First-principles data

compound, space group, method, calculated electronic band gap [eV]
C16H20N2O8, No. 2, r²SCAN+rVV10, 2.01
Cs2IrF7, C2/c, r2SCAN meta-GGA, 1.95
C16H24Br2N4O2S2, No. 2, HSE06 hybrid DFT, 4.27
BiC4Y8, No. 12, r2SCAN meta-GGA, 0.00
MnNbRhSe4, No. 8, r2SCAN meta-GGA, 0.00
Cu5LaZn7, No. 44, r2SCAN meta-GGA, 0.00
Ge3Si, P-4m2, GW (G₀W₀@r²SCAN), 1.03
Cu4Ti7S16, R3m, HSE06 hybrid DFT, 0.40
KO8Os2Rb, No. 119, r2SCAN meta-GGA, 0.24
Al4MgO7, No. 15, GW (G₀W₀@r²SCAN), 7.77
BaLiP, No. 194, HSE06 hybrid DFT, 1.68
Na2Sc2Se6Ti, No. 12, HSE06 hybrid DFT, 1.33
F4SnV, No. 65, HSE06 hybrid DFT, 2.04
AgScSe3Sn, No. 63, HSE06 hybrid DFT, 1.34
AcLuSe2, No. 166, r²SCAN+rVV10, 0.00
C8H18BBr2NO2, No. 2, HSE06 hybrid DFT, 5.75
Cs4OsO6, R-3c, HSE06 hybrid DFT, 2.79
calcium selenite (CaSeO3), No. 62, HSE06 hybrid DFT, 5.65
Ga3IrLa3Si2, No. 189, r2SCAN meta-GGA, 0.00
quaternary Heusler CoFeSiV, -, r2SCAN meta-GGA, 0.00
P2Pt7Sn, No. 139, r2SCAN meta-GGA, 0.00
C13H20O3, No. 2, HSE06 hybrid DFT, 5.11
SrIn2S4, Cmcm, r2SCAN meta-GGA, 1.23
Br4Cs2F2Hf, No. 139, HSE06 hybrid DFT, 4.53